the Bethe-Salpeter equation (on r2SCAN's bands) gives elpasolite Cs2NaScCl6 a lowest singlet exciton binding energy from the Bethe–Salpeter equation of 1.919 eV, a splitting between the lowest singlet and the lowest bright exciton of 404 meV, a total oscillator strength of the lowest bright exciton of 1.33 per nm³ and an energy of the lowest singlet exciton relative to the lowest triplet of 130.7 meV. the learned potential PET-MAD, at its own relaxed structure and not DFT's gives Th3Be2P3H (#189) a mean atomic volume of the MLFF-optimized structure of 18.03 Å^3/atom, a MLIP formation energy (MLIP-relaxed structures) of -1.091 eV/atom and a formation energy with respect to competing phases, with relaxations and energies from the same ML interatomic potential of 99 meV atom⁻¹. linear response in r2SCAN gives ordered LuSe0.75S0.25 (#166) a λ of 0.64. DFT-r2SCAN gives GeNbS4 (#164) a hyperbolic window width ΔE of 0.55 eV, a chroma C* of 1, a L* value of 54, a CIELAB a* of 1, a b* value of -1 and a lowest of the three principal plasma energies of 0.23 eV.